formula; case; functional; remark; result
reduced-density amorphous InGaZnO4 (ρ = 5.24 g cm⁻³); "Ga atom (bonded to 4 O; 3.11 Å from the defect) at an O vacancy (charge 0; the missing O was bonded to 2 In and 1 Zn; nearest metals In at 1.8 Å, Zn at 2.1 Å, In at 2.5 Å, Ga at 3.1 Å and Ga at 3.6 Å)"; DFT-r2SCAN; "such values missed their lab check; a learned potential made the glass"; "⁷¹Ga QCC (C_Q) 15.7 MHz; quadrupolar asymmetry 0.64"
amorphous oxide of In and Ga in the atomic ratio 1:2; "Ga atom (bonded to 5 O; 3.54 Å from the defect) at an O vacancy (charge +2; the missing O was bonded to 1 In and 2 Ga; nearest metals In at 1.9 Å, Ga at 2.0 Å, Ga at 2.1 Å, In at 3.3 Å and In at 3.4 Å)"; DFT-r2SCAN; "such values missed their lab check; a learned potential made the glass; includes a lasting rearrangement of the glass; the sign means little, as η is near 1"; "⁷¹Ga QCC (C_Q) -27.2 MHz; quadrupolar asymmetry 0.92"
amorphous oxide of In and Ga in the atomic ratio 1:5; "Ga atom (bonded to 4 O; 2.64 Å from the defect) at an O vacancy holding two H (charge +2; as one H on metal and a hydroxyl; the missing O was bonded to 3 Ga; nearest metals Ga at 2.0 Å, Ga at 2.2 Å, Ga at 2.6 Å, Ga at 3.2 Å and Ga at 3.4 Å)"; LAK on r2SCAN geometries; "such values missed their lab check; a learned potential made the glass"; ⁷¹Ga QCC (C_Q) 15.2 MHz
amorphous Ga2O3; "Ga atom (bonded to 5 O; 2.16 Å from the defect) at an O vacancy holding one H (charge -1; as H on metal; the missing O was bonded to 3 Ga; nearest metals Ga at 1.7 Å, Ga at 1.9 Å, Ga at 2.2 Å, Ga at 2.7 Å and Ga at 3.2 Å)"; LAK on r2SCAN geometries; "such values missed their lab check; a learned potential made the glass; metals trap two of the electrons, and in HSE06 such forms are almost never as stable as charge +1"; ⁷¹Ga QCC (C_Q) -17.6 MHz
a-In–Ga–Zn–O with cation ratio In:Ga:Zn = 4:2:3; Ga atom (bonded to 5 O at 1.86 to 2.13 Å), non-defective cell, melt-quench realization 3; r2SCAN with semicore states; "such values missed their lab check; a learned potential made the glass"; ⁷¹Ga QCC (C_Q) 16.1 MHz
a-In–Ga–Zn–O with cation ratio In:Ga:Zn = 1:4:1; "Ga atom (bonded to 5 O; 3.06 Å from the defect) at an O vacancy holding one H (charge +1; as H on metal; the missing O was bonded to 3 Ga; nearest metals Ga at 1.8 Å, Ga at 2.0 Å, Ga at 2.2 Å, Ga at 3.1 Å and Zn at 3.1 Å)"; HSE06 on r2SCAN geometries; "such values missed their lab check; a learned potential made the glass"; ⁷¹Ga QCC (C_Q) -20.2 MHz
a-In–Ga–Zn–O with cation ratio In:Ga:Zn = 2:2:1; Ga atom (bonded to 5 O at 1.89 to 2.00 Å), non-defective cell, melt-quench realization 4; r2SCAN with semicore states; "such values missed their lab check; a learned potential made the glass"; ⁷¹Ga QCC (C_Q) 23.5 MHz
amorphous oxide of Ga and Zn in the atomic ratio 5:1; Ga atom (bonded to 4 O at 1.85 to 1.88 Å), non-defective cell, melt-quench realization 2; r2SCAN with semicore states; "such values missed their lab check; a learned potential made the glass"; ⁷¹Ga QCC (C_Q) 15.6 MHz
a-In–Ga–Zn–O with cation ratio In:Ga:Zn = 1:2:1; Ga atom (bonded to 4 O at 1.79 to 1.86 Å), non-defective cell, melt-quench realization 4; r2SCAN with semicore states; "such values missed their lab check; a learned potential made the glass"; ⁷¹Ga QCC (C_Q) 16.9 MHz
a-In–Ga–Zn–O with cation ratio In:Ga:Zn = 4:1:1; Ga atom (bonded to 4 O at 1.82 to 1.90 Å), non-defective cell, melt-quench realization 3; DFT-r2SCAN; "such values missed their lab check; a learned potential made the glass"; "⁷¹Ga QCC (C_Q) 16.2 MHz; quadrupolar asymmetry 0.21"
amorphous Ga-Zn oxide (Ga:Zn = 2:1); "Ga atom (bonded to 4 O; 3.78 Å from the defect) (the lower in coupling of 2 such) at an O vacancy (charge 0; the missing O was bonded to 3 Ga; nearest metals Ga at 1.4 Å, Ga at 1.6 Å, Ga at 2.3 Å, Zn at 3.2 Å and Ga at 3.3 Å)"; LAK on r2SCAN geometries; "such values missed their lab check; a learned potential made the glass"; ⁷¹Ga QCC (C_Q) 19.1 MHz
a-In–Ga–Zn–O with cation ratio In:Ga:Zn = 1:3:2; "Ga atom (bonded to 4 O; 2.50 Å from the defect) at an O vacancy holding two H (charge +2; as one H on metal and a hydroxyl; the missing O was bonded to 2 In and 1 Ga; nearest metals Ga at 1.9 Å, In at 2.1 Å, In at 2.2 Å, Ga at 3.2 Å and Ga at 3.2 Å)"; LAK on r2SCAN geometries; "such values missed their lab check; a learned potential made the glass"; ⁷¹Ga QCC (C_Q) -27.9 MHz